| Crystal | System | Theory | Remark | Zr 3d5/2 core-electron binding energy (CEBE) from the adsorbate-free substrate's vacuum level on a scale anchored to one measured line [eV] |
|---|---|---|---|---|
| hydroxylated monoclinic ZrO₂ (-111) facet with 4.5 μ-OH groups per nm² | surface Zr atom (bonded to 6 O, and to O of the adsorbate; 1.6 Å below the adsorbate-free surface's top heavy atom; one of 2 alike) beside intact adsorbed HCOOH, coverage 0.75 per nm² | HSE06 ΔSCF on r2SCAN+rVV10 geometries | its lab check passed, but had no case like this; its calibration, in a metal, may not carry over; at best metastable, as a reacted form is lower; a bond of the surface opens; less sure for a transition metal in a compound | 186.36 |
| amorphous InGaZnO₄ with 6.9 OH groups/nm² | Zr atom (in C6H17N2OZr; bonded to 2 N and O, and to 2 O of the surface) of the adsorbed product of the step O-Zr(NEtMe)3* + H2O → O-Zr(NEtMe)2(OH)* + HNEtMe (earlier: Zr(NEtMe)4 binds at O-H and loses NEtMe as HNEtMe), coverage 0.86 per nm² | HSE06 ΔSCF on r2SCAN+rVV10 geometries | its lab check passed, but had no case like this; one small patch, and a learned potential made the glass; the surface is metastable, as it has a lower form; its calibration, in a metal, may not carry over; the product may have lower forms; less sure for a transition metal in a compound | 185.83 |
| bare Si(100) p(2×2) surface with tilted dimers | Zr atom (in Cl2Zr; bonded to 2 Cl, and to 3 Si of the surface) of reacted ZrCl4 (split into Cl2Zr (on Si) and 2 × Cl (on Si)), coverage 0.85 per nm² | r2SCAN ΔSCF on r2SCAN+rVV10 geometries | its lab check passed, but had no case like this; its calibration, in a metal, may not carry over; other products may be lower; less sure, as electrons probably drifted into a level that the hole pulls down; less sure for a transition metal in a compound | 185.70 |
| dried amorphous SiO2, with strained, exposed Si and 1.4 free OH per nm² | Zr atom (in C9H17N2Zr; bonded to 2 N and 5 C, and to O of the surface) of reacted ZrCp(NMe2)3 (split into C9H17N2Zr (on O) and C2H6N (on Si)), coverage 0.69 per nm² | PBEsol ΔSCF on r2SCAN+rVV10 geometries | its lab check passed, but had no case like this; one small patch, and a learned potential made the glass; the surface is metastable, as it has a lower form; its calibration, in a metal, may not carry over; other products may be lower; less sure for a transition metal in a compound | 185.76 |
| hydroxylated alpha-phase Al₂O₃ (0001) with 15.3 × 10¹⁴ bridging OH groups per cm² | Zr atom (in Cl3Zr; bonded to 3 Cl, and to 3 O of the surface) of the adsorbed product of the step O-H* + ZrCl4 → O-ZrCl3* + HCl, coverage 0.73 per nm² | HSE06 ΔSCF on r2SCAN+rVV10 geometries | its lab check passed, but had no case like this; its calibration, in a metal, may not carry over; the product may have lower forms; less sure for a transition metal in a compound | 186.32 |
| (0001)-oriented β-Si₃N₄ with surface concentrations of 6.0 × 10¹⁴ NH₂/cm² and 6.0 × 10¹⁴ NH/cm² | Zr atom (in C6H18N3Zr; bonded to 3 N, and to 2 N of the surface) of the adsorbed product of the step N-H* + Zr(NMe2)4 → N-Zr(NMe2)3* + HNMe2, coverage 0.67 per nm² | HSE06 ΔSCF on r2SCAN+rVV10 geometries | its lab check passed, but had no case like this; its calibration, in a metal, may not carry over; the product may have lower forms; less sure for a transition metal in a compound | 184.18 |